With r2SCAN+rVV10, we obtain for Pb_W defect in a free-standing 2H-WS2 monolayer (remark: the same atoms are lower as another defect; not checked against measurements) a formation energy when neutral (from fcc Pb and bcc W) of 6.85 eV.
With HSE, we obtain for Au on Se's site in free-standing monolayer 2H-WSe2 (remark: not checked against measurements) a formation energy when neutral (from fcc Au and solid Se) of 3.44 eV.
With HSE, we obtain for (Co_MoV_S) pair in suspended monolayer 2H-MoS2 (remark: a hybrid suits the metal reservoir poorly; not checked against measurements) a formation energy when neutral (from hcp Co, bcc Mo and α-S) of 5.53 eV.